AM05 run on orthorhombic Na₄Ag₂PSb [Amm2, No. 38], germanium at the antimony position, site fraction 1/4 finished: net spin magnetic moment per cell = 0.923 μB, max. atomic spin moment ms = 0.176 μB
DFT (PBEsol) run on trigonal Mn₂RuC₆N₆ [P3̄1m, No. 162], neutral manganese vacancy, supercell of 30 atoms finished: net spin magnetic moment per cell = 3 μB, max. atomic spin moment ms = 4.186 μB
DFT (PBEsol) run on monoclinic TiMnO₄ [P2₁/c, No. 14], neutral oxygen vacancy (next to 1 Mn and 2 Ti), supercell of 36 atoms (remark: doubtful: the moment doesn't fit the electron count, so bands are partly filled on this k-mesh) finished: net spin magnetic moment per cell = 0.676 μB, max. atomic spin moment ms = 2.895 μB
PBEsol+U run on delafossite ScCuO₂ [R3̄m, No. 166], arsenic at the copper position, site fraction 1/7 finished: net spin magnetic moment per cell = 2 μB
DFT (PBEsol) run on tetragonal Rb₂CuAuCl₆ [I4/mmm, No. 139], neutral chlorine on the gold site, supercell of 40 atoms (remark: doubtful) finished: net spin magnetic moment per cell = 0.375 μB, max. atomic spin moment ms = 0.155 μB
DFT (PBEsol) run on tetragonal BaMgLaRuO₆ [I4̄, No. 82], cesium at the barium position, site fraction 1/4 (remark: not the ground state) finished: net spin magnetic moment per cell = 11 μB, max. atomic spin moment ms = 1.434 μB
rMS-RPBEl run on triclinic Y₆RuI₁₀ [P1̄, No. 2], neutral ruthenium on the iodine site (site 2 of 5), supercell of 34 atoms finished: net spin magnetic moment per cell = 0.973 μB, max. atomic spin moment ms = 0.111 μB
BEEF-vdW run on trigonal CaMg₂PAs [P3m1, No. 156], neutral magnesium vacancy (next to 1 As and 3 P), supercell of 30 atoms (remark: doubtful) finished: net spin magnetic moment per cell = 0.331 μB, max. atomic spin moment ms = 0.038 μB
HSE06 hybrid DFT run on orthorhombic Mn₆B₂Si [Immm, No. 71], nickel at the manganese position (3-fold site), site fraction 1/24 (remark: doubtful: the cells may be in different spin or electronic states, so their differences needn't come from the stated change) finished: net spin magnetic moment per cell = 64.34 μB
r2SCAN+rVV10 run on monoclinic Ba₂BiTaO₆, nickel at the bismuth position, site fraction 1/4 (remark: doubtful: the moment doesn't fit the electron count, so bands are partly filled on this k-mesh) finished: net spin magnetic moment per cell = 1.954 μB, max. atomic spin moment ms = 1.711 μB
OFR2 run on monoclinic In₂PSb [Pm, No. 6], neutral phosphorus vacancy (site 1 of 3), supercell of 24 atoms (remark: doubtful) finished: net spin magnetic moment per cell = 0.137 μB, max. atomic spin moment ms = 0.013 μB
r2SCAN+D3(BJ) run on K2NiF4-type Ca₂SiO₄, vanadium at the silicon position, site fraction 1/9 finished: net spin magnetic moment per cell = 1 μB, max. atomic spin moment ms = 0.824 μB